Simulation summary

HSE06 gives the F–F complex (F(O)–F(O)) in ordered Hf0.5Zr0.5O2 [Pc] (polar orthorhombic phase, Hf and Zr in alternate (001) planes, charge +1, spin 1/2, on the O site with 1 Hf and 2 Zr at a mean 2.11 Å and the O site with 2 Hf and 1 Zr at a mean 2.11 Å, about C1 symmetry, nucleus: F with 2 Hf at 2.14 to 2.28 Å and 1 Zr at 2.33 Å, part of the defect, 2.33 Å from the atom with the most spin) (remark: this charge is never the stable one; in a test radical the isotropic part was over 25% off the all-electron value) a principal fluorine-19 hyperfine coupling closest to zero of 12.0 MHz, a principal fluorine-19 hyperfine coupling of intermediate magnitude of 13.6 MHz, a ¹⁹F principal hyperfine coupling constant (largest in magnitude) of 25.1 MHz and a core-electron contribution A_1c to the ¹⁹F Fermi contact term of 0.16 MHz.

HSE06 gives the vacancy–F complex (Vac(Hf)–F(O)) in zircon-type HfSiO4 (charge 0, spin 1/2, about C1 symmetry, nucleus: F with 1 Si at 1.62 Å and 1 Hf at 2.46 Å, part of the defect, 3.14 Å from the atom with the most spin) (remark: this charge is never the stable one; in a test radical the isotropic part was over 25% off the all-electron value) a principal fluorine-19 hyperfine coupling closest to zero of -3.49 MHz, a principal fluorine-19 hyperfine coupling of intermediate magnitude of -3.56 MHz, a ¹⁹F principal hyperfine coupling constant (largest in magnitude) of 5.24 MHz and a core-electron contribution A_1c to the ¹⁹F Fermi contact term of -0.52 MHz.